Simulation summary

formula & space group & theory & atomic volume [Å3/atom] \\
\hline
LiHg₂TlSe₄ (lithium mercury thallium selenide) & I4̄2m & optB88-vdW & 29.6 \\